First-principles data

With HSE06, we obtain for Cs2RbK(O2)2 in C2 a computed Eg^dir of 3.51 eV.
Calculations on CsTaSe5 in #36 with r²SCAN+rVV10 yield an enthalpy of formation of -0.66 eV per atom.
Calculations on MnVO3 in #63 with r²SCAN+U yield a maximum atomic magnetic moment μ_max of 4.01 μ_B, a net magnetization of 0.94 T and an E(lowest non-FM order) − E(FM) of 4 meV per magnetic atom.
With HSE06, we obtain for Rb2HgF4 in #38 a computed E_gap of 4.05 eV.
Calculations on FeNbV2O8 in #3 with r²SCAN+U yield a net spin moment of 0.25 μ_B/atom.
With PBE, we obtain for rubidium hexafluoroantimonate (RbSbF6) in #225 a D_calc of 2.47 g/cm^3, an energy relative to competing phases of -252 meV atom⁻¹ and a cohesion energy of 3.85 eV per atom.
Calculations on rock-salt BaSe in Fm-3m with r²SCAN+rVV10 yield an enthalpy of formation of -2.40 eV per atom. When it is measured, the formation enthalpy is -89 kcal/mol (298.15 K).
With HSE06, we obtain for Cs2Sn3Se7 in #5 a computed E_gap of 1.61 eV.
With HSEsol, we obtain for RbTaSe3 in Cmc21 a net spin moment of 0.00 μ_B/atom.
With r2SCAN, we obtain for Na2LiSn2 in #88 a volume per atom of 24.0 Å^3/atom.
With DD-r²SCANH, we obtain for ferruccite (sodium tetrafluoroborate) a lowest direct band-to-band transition energy minus band gap in DD-r2SCANH of 0.20 eV.
Calculations on DyMnC2 in #38 with r2SCAN yield a volume per atom of 12.7 Å^3/atom.
Calculations on europium(II) carbonate (EuCO3) in #11 with r²SCAN+rVV10 (remark: the magnetic order is undecided) yield a maximum atomic magnetic moment μ_max of 6.74 μ_B, a net magnetization of 1.27 T and an E(lowest non-FM order) − E(FM) of 1 meV per magnetic atom.
Calculations on Pb2VTcO6 in #127 with r2SCAN yield a computed Eg^dir of 0.68 eV.
Calculations on KBa2GdS4 in #121 with r2SCAN yield a volume per atom of 28.6 Å^3/atom.
Calculations on cesium auride (CsAu) in #221 (start: r²SCAN) with GW (G0W0@r²SCAN) yield a computed E_gap of 2.27 eV. When CsAu (Pm-3m) is measured, the optical gap is 2.6 eV (CsCl type, 298 K).
With PBE, we obtain for Ruddlesden-Popper Ba2ZrS4 a computed Eg^dir of 0.77 eV.
Calculations on lithium orthothiostannate (Li4SnS4) in #15 with PBEsol yield a volume per atom of 18.7 Å^3/atom.
With r2SCAN, we obtain for Mn2PdPt in #47 a net spin moment of 0.00 μ_B/atom.
With vdW-DF2, we obtain for (C2H3N)2(Br2) in #12 a net spin moment of 0.00 μ_B/atom.
With r²SCAN+rVV10, we obtain for K2GeTeO6 in #163 a net spin moment of 0.00 μ_B/atom.
With PBE, we obtain for Ca3Nd2Ir3O12 in #189 (remark: 4f moments left out) a maximum atomic magnetic moment μ_max of 0.42 μ_B, a net magnetization of 0.03 T, a magnitude of the spin polarization at the Fermi level of 3 % and an E(lowest non-FM order) − E(FM) of -1 meV per magnetic atom.
Calculations on ordered CaSe0.25S0.75 in #65 with r²SCAN+rVV10 yield an enthalpy of formation of -2.44 eV per atom.
With r2SCAN, we obtain for LiVOF4 in #2 a volume per atom of 11.7 Å^3/atom.
With r²SCAN+rVV10, we obtain for ordered W0.5Mo0.5Se2 in #51 a volume per atom of 20.7 Å^3/atom.
With r2SCAN, we obtain for Fe2Zn in #227 a volume per atom of 13.2 Å^3/atom.
With r2SCAN, we obtain for NdZn in Cmcm a D_calc of 6.94 g/cm^3 and a DOS at the Fermi level of 0.806 per eV per atom.
Calculations on RbAu3O2 in #164 with PBE yield an enthalpy of formation of -0.39 eV per atom.
With r²SCAN+U, we obtain for K2MoBr6 in #87 a net spin moment of 0.00 μ_B/atom.
Calculations on GdYAu in Pnma with r2SCAN yield a D_calc of 9.16 g/cm^3, a cohesion energy of 4.51 eV per atom and a DOS at the Fermi level of 0.708 per eV per atom.
Calculations on BaBeO2 in #140 with AFQMC on cohesion (with the RPA's size correction) yield an E_coh (AFQMC) of 5.46 eV per atom and a correlation fraction of the cohesive energy (E_coh^corr/E_coh) of 32 %.
Calculations on GdPd2Si in #62 with r2SCAN yield an enthalpy of formation of -0.96 eV per atom.